{"compound": "hexagonal Sr₂Mg₆Zn₃", "space_group": "P6̄2m, no. 189", "method": "MACE-MPA-0 (machine-learned potential)", "polycrystalline shear modulus in the Voigt-Reuss-Hill approximation [GPa]": 12.88, "Hill Young's modulus EH [GPa]": 33.68, "C11 [GPa]": 41.88, "C12 [GPa]": 19.62, "C13 [GPa]": 24.64, "C33 [GPa]": 41.16}
{"compound": "rhombohedral Ti₃VO₆", "space_group": "R3, no. 146", "method": "SevenNet-l3i5 (machine-learned potential)", "polycrystalline shear modulus in the Voigt-Reuss-Hill approximation [GPa]": 40.24, "Hill Young's modulus EH [GPa]": 111.7, "Γ-point frequency of the computational cell's topmost phonon branch [1/cm]": 489.8, "mixing enthalpy with respect to R3̄c V₂O₃ and R3̄c Ti₂O₃ [meV atom⁻¹]": -42.21, "VRH Poisson's ratio": 0.388, "polycrystalline longitudinal sound velocity [km/s]": 6.956}
{"compound": "ScZrP2", "space_group": "P4/mmm", "method": "PET-OMAD-S (machine-learned potential)", "polycrystalline shear modulus in the Voigt-Reuss-Hill approximation [GPa]": 67.71, "Hill Young's modulus EH [GPa]": 171.3, "C11 [GPa]": 203.4, "C12 [GPa]": 127.1, "C13 [GPa]": 31.53, "C33 [GPa]": 307.9}
{"compound": "monoclinic Cu₂GeSeS₂", "space_group": "Cc, no. 9", "method": "SevenNet-0+D3(BJ) (machine-learned potential)", "polycrystalline shear modulus in the Voigt-Reuss-Hill approximation [GPa]": 17.25, "Hill Young's modulus EH [GPa]": 48.05, "Γ-point frequency of the computational cell's topmost phonon branch [1/cm]": 354.5, "mixing enthalpy with respect to Cc Cu₂GeSe₃ and Cc Cu₂GeS₃ [meV atom⁻¹]": 10.41, "VRH Poisson's ratio": 0.392, "polycrystalline longitudinal sound velocity [km/s]": 4.418}
{"compound": "tetragonal AgZnVO₄", "space_group": "I4̄, no. 82", "method": "PET-OMat-S (machine-learned potential)", "polycrystalline shear modulus in the Voigt-Reuss-Hill approximation [GPa]": 15.74, "Hill Young's modulus EH [GPa]": 43.15, "C11 [GPa]": 71.79, "C12 [GPa]": 41.13, "C13 [GPa]": 50.93, "C33 [GPa]": 73.13}
{"compound": "HfSn2SiO8", "space_group": "Immm", "method": "SevenNet-l3i5 (machine-learned potential)", "polycrystalline shear modulus in the Voigt-Reuss-Hill approximation [GPa]": 88.88, "Hill Young's modulus EH [GPa]": 231.0, "VRH Poisson's ratio": 0.299, "polycrystalline longitudinal sound velocity [km/s]": 6.716, "shear sound speed (polycrystalline) [km/s]": 3.594, "Debye temperature derived from elastic moduli [K]": 529.4}
{"compound": "Rb2PdF3Br", "space_group": "Amm2", "method": "SevenNet-0 (machine-learned potential)", "polycrystalline shear modulus in the Voigt-Reuss-Hill approximation [GPa]": 8.18, "Hill Young's modulus EH [GPa]": 21.11, "VRH Poisson's ratio": 0.291, "polycrystalline longitudinal sound velocity [km/s]": 2.630, "shear sound speed (polycrystalline) [km/s]": 1.427, "Debye temperature derived from elastic moduli [K]": 163.3}
{"compound": "rhombohedral Co₂ZnSn₄", "space_group": "R3̄m, no. 166", "method": "MACE-MPA-0 (machine-learned potential)", "polycrystalline shear modulus in the Voigt-Reuss-Hill approximation [GPa]": 38.83, "Hill Young's modulus EH [GPa]": 100.6, "C11 [GPa]": 132.9, "C12 [GPa]": 53.79, "C13 [GPa]": 53.29, "C33 [GPa]": 150.7}